Within HSE06+D3, ordered ZrI2Br0.5Cl0.5 [Pm, No. 6] is found to have an excess enthalpy over a mechanical mixture of Amm2 ZrI2Cl and Amm2 ZrI2Br of 0.230 meV per atom.
ordered ZrI2Br0.75Cl0.25 [Cm, No. 8] was studied in MACE-MPA-0 (machine-learned potential) (remark: doubtful: it includes the strain energy of another functional's geometry), where its excess enthalpy over a mechanical mixture of Amm2 ZrI2Cl and Amm2 ZrI2Br equals -0.326 meV per atom.